Calculated properties

At the DFT (r2SCAN) level, a tetragonal Fe₂Si₂Tm(103) slab (I4/mmm) (top layer Fe, then Si) shows a work function of 4.02 eV.

At the r²SCAN+rVV10 level, a configurationally random alloy of WSe₁.₂₅S₀.₇₅ (P6₃/mmc) shows a volume of 19.8 Å³ per atom.

According to DFT (r2SCAN), the (010) surface of La2InSi2 (Pbam) (ending in La over Si) has a work function of 2.65 eV.

According to DFT (r2SCAN), a random alloy of Al3.75Ni0.25C3 (R-3m) has a volume of 11.4 Å³ per atom.

At the DFT (r2SCAN) level, the (001) surface of Ca3SiN3F (C2/c) (ending in CaF over N) (remark: The ionisation energy lies outside the usual range, so it may be wrong) shows an outer atoms move out from slab middle (F) of -0.27 Å and an outer atoms move out from slab middle (Ca) of -0.13 Å.

According to r²SCAN+rVV10 with HSE06 band edges, substitutional lithium on the cadmium site in cubic Cd₃MgSe₄ (P-43m) (remark: further charges may be stable) has a unpaired electrons (charge 0) of 1 and a unpaired electrons (charge -1) of 0.00.

At the DFT (r2SCAN) level, a monoclinic BaIrO₃(010) slab (C2/m) (top layer half a plane of O, then BaIrO) shows a tensile surface stress averaged over directions of 0.0 N/m.

At the DFT (r2SCAN) level, a tetragonal ScSn₂(101) slab (I4₁/amd) (top layer Sc, then Sn, Sn, Sc and Sn) shows a work function of 3.83 eV.

According to r²SCAN+rVV10 with HSE06 band edges, P vacancy in AgScP2Se6 (P-31c) has a transition level above valence band (+1/0) of 1.00 eV, a transition level below conduction band (+1/0) of 1.39 eV, a transition level above valence band (0/-1) of 1.18 eV and a transition level below conduction band (0/-1) of 1.21 eV.

At the r²SCAN+rVV10 with HSE06 band edges level, substitutional fluorine on the sulfur site in orthorhombic BiInS₃ (Pnma) (4c site at fractional coordinates (0.5, 0.25, 0.12), growth optimized for forming this defect) shows a formation energy with Fermi level at valence band top (charge +1) of -1.25 eV and a formation energy with Fermi level at valence band top (charge 0) of 0.92 eV.

At the DD-RSH-CAM level, substitutional bromine on the sulfur site in orthorhombic S₇Sb₂Ta₂ (Imm2) (crystallographic site 4d, (x, y, z) = (0, 0.39, 0.58)) (remark: further charges may be stable) shows a transition level above valence band (+1/0) of 0.65 eV and a transition level below conduction band (+1/0) of 0.01 eV.

According to DFT (r2SCAN), a tetragonal AlCuSc₂(001) slab (P4/mmm) (top layer Cu, then Sc) has a work function of 4.54 eV.